Calculated properties

At the r2SCAN level, Sr5Al2Bi (space group I4/mcm) shows an average QTAIM charge of Sr of 1.22 e, an average QTAIM charge of Al of -1.87 e and an average QTAIM charge of Bi of -2.24 e. According to r2SCAN+U+rVV10, Cu2CoBr6 (space group Ibam, No. 72) has an average QTAIM charge of Cu of 0.77 e, an average QTAIM charge of Co of 1.11 e and an average QTAIM charge of Br of -0.44 e. According to r2SCAN, ScGa3 (space group P63/mmc, No. 194) has an average QTAIM charge of Sc of 1.45 e and an average QTAIM charge of Ga of -0.48 e. According to r2SCAN, Sc3P2Te (space group P63/mmc) has an average QTAIM charge of Sc of 1.66 e, an average QTAIM charge of P of -1.85 e and an average QTAIM charge of Te of -1.26 e. According to r2SCAN, BiNiSe (space group Pmn21) has an average QTAIM charge of Bi of 0.49 e, an average QTAIM charge of Ni of 0.12 e and an average QTAIM charge of Se of -0.61 e. According to r2SCAN, La4Ir3 (space group C2/m, No. 12) has an average QTAIM charge of La of 1.29 e and an average QTAIM charge of Ir of -1.72 e. According to r2SCAN, PaPt3 (space group P63/mmc) has an average QTAIM charge of Pa of 1.96 e and an average QTAIM charge of Pt of -0.65 e. According to r2SCAN, Rb4ThMo4O16 (space group C2/c, No. 15) has an average QTAIM charge of Rb of 0.89 e, an average QTAIM charge of Th of 2.92 e, an average QTAIM charge of Mo of 2.71 e and an average QTAIM charge of O of -1.08 e. At the r2SCAN level, EuSi2 (space group P6/mmm, No. 191) shows an average QTAIM charge of Eu of 1.25 e and an average QTAIM charge of Si of -0.62 e. According to r2SCAN+rVV10, PrSmNBr3 (space group C2/m, No. 12) has an average QTAIM charge of Pr of 2.00 e, an average QTAIM charge of Sm of 1.91 e, an average QTAIM charge of N of -1.76 e and an average QTAIM charge of Br of -0.71 e. According to r2SCAN, Ba2Ca3Rh2 (space group C2/m) has an average QTAIM charge of Ba of 0.79 e, an average QTAIM charge of Ca of 1.02 e and an average QTAIM charge of Rh of -2.28 e. At the r2SCAN+rVV10 level, RbTlSnTe2 (space group C2/m, No. 12) shows an average QTAIM charge of Rb of 0.78 e, an average QTAIM charge of Tl of 0.38 e, an average QTAIM charge of Sn of 0.47 e and an average QTAIM charge of Te of -0.82 e. According to r2SCAN, SrSn2 (space group P63mc, No. 186) has an average QTAIM charge of Sr of 1.38 e and an average QTAIM charge of Sn of -0.69 e. According to r2SCAN+rVV10, ZrTaS4 (space group C2/m, No. 12) has an average QTAIM charge of Zr of 2.08 e, an average QTAIM charge of Ta of 2.05 e and an average QTAIM charge of S of -1.03 e. At the r2SCAN level, MnRh3Al2 (space group P4/mmm, No. 123) shows an average QTAIM charge of Mn of 0.82 e, an average QTAIM charge of Rh of -1.65 e and an average QTAIM charge of Al of 2.06 e. At the r2SCAN+rVV10 level, BaSr2F (space group Fd-3m, No. 227) shows an average QTAIM charge of Ba of 0.81 e, an average QTAIM charge of Sr of 0.08 e and an average QTAIM charge of F of -0.97 e. At the r2SCAN level, FrHS2O6F2 (space group C2/c, No. 15) shows an average QTAIM charge of Fr of 0.97 e, an average QTAIM charge of H of 0.68 e, an average QTAIM charge of S of 4.05 e, an average QTAIM charge of O of -1.38 e and an average QTAIM charge of F of -0.73 e. According to r2SCAN, Ca2Au4Zn3Al (space group P-4m2, No. 115) has an average QTAIM charge of Ca of 1.48 e, an average QTAIM charge of Au of -1.34 e, an average QTAIM charge of Zn of 0.27 e and an average QTAIM charge of Al of 1.58 e. According to r2SCAN, Ti2Pd3Cu (space group P4mm, No. 99) has an average QTAIM charge of Ti of 1.53 e, an average QTAIM charge of Pd of -0.89 e and an average QTAIM charge of Cu of -0.37 e. At the r2SCAN level, Ni2RhSe4 (space group Imma, No. 74) shows an average QTAIM charge of Ni of 0.46 e, an average QTAIM charge of Rh of 0.32 e and an average QTAIM charge of Se of -0.31 e. According to r2SCAN+rVV10, C6H8N2O2S (space group P-1, No. 2) has an average QTAIM charge of C of 0.60 e, an average QTAIM charge of H of 0.05 e, an average QTAIM charge of O of -1.22 e, an average QTAIM charge of N of -0.86 e and an average QTAIM charge of S of 0.12 e. According to r2SCAN, ZrTiInAl (space group P4mm, No. 99) has an average QTAIM charge of Zr of 0.78 e, an average QTAIM charge of Ti of 0.81 e, an average QTAIM charge of In of -0.79 e and an average QTAIM charge of Al of -0.80 e. According to r2SCAN, DyPd2Ge (space group Pnma, No. 62) has an average QTAIM charge of Dy of 1.67 e, an average QTAIM charge of Pd of -0.76 e and an average QTAIM charge of Ge of -0.16 e. According to r2SCAN, TbNiGe3 (space group Cmmm) has an average QTAIM charge of Tb of 1.57 e, an average QTAIM charge of Ni of -0.53 e and an average QTAIM charge of Ge of -0.35 e.